Calculated properties

Q: What does PBEsol give for the (100) surface of HfZr2Ti3N6 (space group C2/m) (4.7 Å film)?
A: The surface energy is 2.9 J/m^2.

Task: estimate the PBE result for InTi4C2Sb (11-20) (space group P-6m2) (t_film = 4.8 Å).
Answer: surface energy 1.9 J/m^2

Q: What does MACE-MPA-0 (machine-learned potential) give for iron diboride (100) (space group Pnma) (t_film = 4.8 Å)?
A: The surface energy is 1.8 J/m^2.

Task: estimate the PBE result for MgKAs (100) (space group P4/nmm) (t_film = 11.4 Å).
Answer: surface energy 0.5 J/m^2

Q: What does WC give for SnHfS4 (110) (space group I41/a) (t_film = 4.4 Å) (remark: doubtful: it includes the strain energy of another functional's geometry)?
A: The surface energy is 0.3 J/m^2.

Q: What does revTPSS give for PbGeSSe (100) (space group Pmn21) (t_film = 8.1 Å) (remark: doubtful: it includes the strain energy of another functional's geometry)?
A: The surface energy is 0.2 J/m^2.

Task: estimate the PBE result for Pb3S2Se (11-20) (space group P-3m1) (t_film = 6.3 Å).
Answer: surface energy 0.6 J/m^2

Q: What does MACE-MPA-0 (machine-learned potential) give for the (001) surface of Ga2Al2SiO8 (space group C2/m) (14.9 Å film)?
A: The surface energy is 1.4 J/m^2.

Task: estimate the r2SCAN result for the (10-10) surface of NiAs-type CrTe (space group P63/mmc) (3.5 Å film) (remark: doubtful: it includes the strain energy of another functional's geometry).
Answer: surface energy 0.4 J/m^2

Q: What does vdW-DF-C09 give for MoW2Si6 (001) (space group C222) (t_film = 13.2 Å) (remark: doubtful: it includes the strain energy of another functional's geometry)?
A: The surface energy is 2.5 J/m^2.

Q: What does PET-MAD-S 1.6 (machine-learned potential) give for trirutile magnesium tantalate (001) (t_film = 4.6 Å)?
A: The surface energy is 2.9 J/m^2.

Q: What does PBE give for wurtzite boron phosphide (10-10) (t_film = 11.1 Å)?
A: The surface energy is 1.5 J/m^2.